DFT (r2SCAN) gives CuMoO4 (Cmcm) a D_calc of 4.85 g cm⁻³, an energy above the lowest-energy combination of other phases of 44 meV/atom and an E_coh per atom of 5.09 eV atom⁻¹.

hybrid DFT (HSE06) gives PbGe7O16 (P1) (without spin polarization) a D_calc of 4.14 g cm⁻³.

DFT (r2SCAN) predicts that Hf6O11F2 (P-1) has a D_calc of 9.70 g cm⁻³, an energy above the lowest-energy combination of other phases of 38 meV/atom and an E_coh per atom of 7.55 eV atom⁻¹.

r2SCAN+rVV10 predicts that CsNi3Ge3 (P-3m1) (without spin polarization) has a D_calc of 6.41 g cm⁻³, an E_coh per atom of 4.16 eV atom⁻¹ and a Fermi-level density of states of 0.484 per eV per atom.

DFT (r2SCAN) predicts that Ni3Pt7 (C2/m) has a D_calc of 18.15 g cm⁻³, an energy above the lowest-energy combination of other phases of 22 meV/atom, an E_coh per atom of 5.47 eV atom⁻¹ and a Fermi-level density of states of 0.99 per eV per atom.

DFT (r2SCAN) predicts that Hf3Si3As2Te (Pnma) has a D_calc of 8.88 g cm⁻³, an energy above the lowest-energy combination of other phases of 95 meV/atom, an E_coh per atom of 5.25 eV atom⁻¹ and a Fermi-level density of states of 0.23 per eV per atom.

DFT (r2SCAN) gives chalcopyrite ZnGeAs2 (I-42d) a D_calc of 5.30 g cm⁻³, an energy above the lowest-energy combination of other phases of -61 meV/atom and an E_coh per atom of 3.00 eV atom⁻¹. Experimentally, it has a density of 5.32 g/cm³ (chalcopyrite).

r2SCAN+rVV10 predicts that HfSnO4 (Pnc2) has a D_calc of 8.36 g cm⁻³ and an E_coh per atom of 6.46 eV atom⁻¹.

DFT (r2SCAN) gives Ga2W6N9 (P-62m) a D_calc of 10.47 g cm⁻³, an energy above the lowest-energy combination of other phases of 125 meV/atom, an E_coh per atom of 6.10 eV atom⁻¹ and a Fermi-level density of states of 0.10 per eV per atom.

DFT (r2SCAN) gives NaSr6O6(O2) (P21/m) a D_calc of 4.58 g cm⁻³, an energy above the lowest-energy combination of other phases of 31 meV/atom and an E_coh per atom of 4.84 eV atom⁻¹.

DFT (r2SCAN) gives BaCa2Mg6N6 (P-31m) a D_calc of 3.51 g cm⁻³ and an E_coh per atom of 3.87 eV atom⁻¹.

rev-vdW-DF2 predicts that Ga8SbBr8Cl7 (C2) has a D_calc of 3.54 g cm⁻³ and an energy above the lowest-energy combination of other phases of 75 meV/atom.